First-principles data

grain-boundary Mn in fcc Cu (Σ19 symmetric tilt, (331) plane, [1-10] axis), solute replacing Cu at 3.3 Å from the GB plane, coverage of 1 atom per 1.11 nm²
functional: r2SCAN meta-GGA
remark: this method missed its lab check
solute binding energy relative to a substitutional site in bulk Cu, negative if bound: -0.02 eV